According to r2SCAN meta-GGA, ThSi2 [P6/mmm] has a formation energy of -0.62 eV/atom. Experimentally, it has a formation enthalpy of -174.1 kJ/mol (hexagonal, 298 K).